{"formula": "Ti2Zr3HfS4Se8", "sg": "P1", "xc": "HSE06+D3(BJ)", "remark": "doubtful: it includes the strain energy of another functional's geometry", "formation energy referenced to the C2/m phases of Hf2TiS2Se4 and Zr2TiS2Se4 [meV/atom]": 0.127}
{"formula": "Hf3ZrTi2S4Se8", "sg": "P1", "xc": "HSE06+D3(BJ)", "remark": "doubtful: it includes the strain energy of another functional's geometry", "formation energy referenced to the C2/m phases of Hf2TiS2Se4 and Zr2TiS2Se4 [meV/atom]": 0.305}